Simulation summary

formula & space group & case & lab value & method & remark & result \\
\hline
Sr$_{2}$PbS$_{3}$ & P$\bar{3}$m1 & - & - & DFT-LDA & - & calculated VBM–CBM gap 1.8 eV \\
CoNiHg2 & P4/mmm & - & - & HSE06 hybrid DFT & - & density of electronic states g(E) within roughly 0.4 eV on either side of the Fermi level 0.304 states/eV per atom; spin polarisation in the vicinity of the Fermi level 3.87 %; largest local magnetic moment (spin contribution) 2.042 μB \\
CaNi$_{4}$O$_{8}$ & R$\bar{3}$m & - & - & DFT-LDA & - & net magnetization 0.1 μB/atom \\
MgZnAl & Imma & - & - & r2SCAN-L & - & formation energy per atom 0.0 eV atom⁻¹ \\
Pb$_{2}$TiS$_{3}$Se$_{3}$ & P3m1 & lattice parameters set to Sn$_{2}$TiS$_{3}$Se$_{3}$ values & - & HSE06+D3(BJ) & - & calculated VBM–CBM gap 0.0 eV \\
LaHfAu2Ga2 & P-6m2 & - & - & PET-OMat-S (machine-learned potential) & - & min. optical phonon freq. at Γ (imag. as negative) 71.90 cm^-1 \\
Al$_{2}$TeSe & P$\bar{6}$m2 & - & - & rVV10 & - & calculated VBM–CBM gap 0.8 eV \\
La$_{2}$AsS & P4/mmm & - & - & HSE06 hybrid DFT & without LO-TO splitting & highest phonon wavenumber at q = 0 (without LO–TO splitting) 224 cm^-1 \\
GeInSbSe & P3m1 & - & - & rev-vdW-DF2 & - & K$_{0}$ 29 GPa \\
Mg$_{3}$Hg$_{2}$O$_{5}$ & Immm & - & - & PET-OMAD-S (machine-learned potential) & without LO-TO splitting & highest phonon wavenumber at q = 0 (without LO–TO splitting) 569 cm^-1 \\
Ga4TeS3 & P3m1 & -2.25% biaxial strain in the (0001) plane & - & DFT-LDA & doubtful: the gap is so narrow that the bands may be crossed or inverted & calculated direct gap E$_{g}$,dir 0.062 eV \\
In$_{3}$AlNP$_{3}$ & Cm & - & - & MACE-MPA-0 (machine-learned potential) & - & min. optical phonon freq. at Γ (imag. as negative) 57.68 cm^-1 \\
6H-SiC & P63mc & +1% biaxial strain in the (11-20) plane & unstrained SiC (3C, F-43m): smallest direct gap = 6.0 eV (298 K) & rMGGAC & - & calculated direct gap E$_{g}$,dir 3.739 eV \\
Ti4IrAg & P4/mmm & - & - & DFT-LDA & - & formation energy per atom -0.4 eV atom⁻¹ \\
Mg$_{3}$WP$_{3}$ & Cmcm & - & - & DFT (PBEsol) & - & density of electronic states g(E) within roughly 0.4 eV on either side of the Fermi level 0.335 states/eV per atom \\
InGaSb2 & R3m & - & - & HSE06 hybrid DFT & - & formation energy per atom -0.2 eV atom⁻¹ \\